DFT results

| compound | space group | method | remark | energy of mixing from NaH and LiH in the Fm-3m structure [meV/atom] |
|---|---|---|---|---|
| H2LiNa | P4/mmm, No. 123 | DFT (LDA) | doubtful: it includes the strain energy of another functional's geometry | 66.61 |